CdZnAl4O8 (Cm, No. 8), +3.38% shear, axes [010] and [100] | GGA-PBEsol | strain energy: 1.328 meV atom⁻¹ | shear stress component: 1.238 GPa
FeCoPtNi5 (P4/mmm, No. 123), -2.4% [110] uniaxial strain | PET-OMat-S (machine-learned potential) | strain energy: 5.871 meV atom⁻¹ | uniaxial stress (tension positive): -7.067 GPa
HfNbCN (R3m), -0.5% uniaxial strain along [0001] | PET-MAD-S 1.6 (machine-learned potential) | strain energy: 0.292 meV atom⁻¹ | uniaxial stress (tension positive): -1.643 GPa
SnGeS4, atomically thin sheet, uniaxially strained in-plane by +2%, normal to a shortest lattice vector | PET-MAD-S 1.6+D3(BJ) (machine-learned potential) | strain energy: 3.190 meV atom⁻¹ | σ2D (uniaxial, tensile positive): 1.389 N/m
C (Fd-3m, No. 227), ε_biax = +3% in the (001) plane | GFN1-xTB (tight binding) | strain energy: 35.53 meV atom⁻¹ | average in-plane normal stress (+ tensile, − compressive): 32.67 GPa
R8 Si (R-3), +2% biaxial strain in the (0001) plane, other dimensions held | spline MEAM (force field) (remark: doubtful: the cells may differ in a second way, such as a distortion that only some of them made, so their differences needn't come from the stated change) | strain energy: 88.00 meV atom⁻¹ | average in-plane normal stress (+ tensile, − compressive): 1.317 GPa
Ge7Si5 (P3m1, No. 156), ε_biax = +3% in the (10-10) plane | Tersoff (force field) | strain energy: 20.92 meV atom⁻¹ | average in-plane normal stress (+ tensile, − compressive): 4.970 GPa
D022 TiAl3, -2.4% [110] uniaxial strain | EAM (force field) (remark: doubtful: it relaxed to a cell whose proportions differ from the given one's by over 8%) | strain energy: 2.459 meV atom⁻¹ | uniaxial stress (tension positive): -2.038 GPa
NaMo6Se8 (R-3), +1.2% biaxial strain in the (0001) plane | PET-MAD-S 1.6 (machine-learned potential) | strain energy: 1.072 meV atom⁻¹ | average in-plane normal stress (+ tensile, − compressive): 0.664 GPa
In2CS (P3m1, No. 156), ε_biax = +2% in the (0001) plane | MACE-MPA-0 (machine-learned potential) | strain energy: 5.639 meV atom⁻¹ | average in-plane normal stress (+ tensile, − compressive): 2.071 GPa
CaYb (Pmmn, No. 59), -2.25% [100] uniaxial strain | PET-OMat-S (machine-learned potential) (remark: doubtful: it relaxed to a cell whose proportions differ from the given one's by over 8%) | strain energy: 1.770 meV atom⁻¹ | uniaxial stress (tension positive): -0.777 GPa
LaYBr3Cl3 (P-6, No. 174), ε_biax = +0.75% in the (0001) plane | GGA-PBE | strain energy: 0.081 meV atom⁻¹ | average in-plane normal stress (+ tensile, − compressive): 0.125 GPa
orthorhombic tridymite (SiO2) (C222_1, No. 20), +2% equibiaxial strain in (001), other strain components zero | Vashishta (force field) | strain energy: 2.320 meV atom⁻¹ | average in-plane normal stress (+ tensile, − compressive): 1.224 GPa
Al4PAs3 (Amm2, No. 38), ε_biax = -0.8% in the (001) plane | GGA-PBE | strain energy: 1.091 meV atom⁻¹ | average in-plane normal stress (+ tensile, − compressive): -0.925 GPa
CuAlCl2Br2 (Cm), +2% uniaxial strain along [010], other dimensions held | PBE+D3(BJ) | strain energy: 1.855 meV atom⁻¹ | uniaxial stress (tension positive): 1.347 GPa
KLaSiS4 (P21/m), -1.2% biaxial strain in the (001) plane | r²SCAN | strain energy: 1.717 meV atom⁻¹ | average in-plane normal stress (+ tensile, − compressive): -0.832 GPa